First-principles data

Formula & Symmetry & Case & Functional & Remark & Ionization potential [eV] \\
\hline
MoWS$_2$Te$_2$ & P2/m & nanosheet, 3L & rVV10 & doubtful & 3.85 \\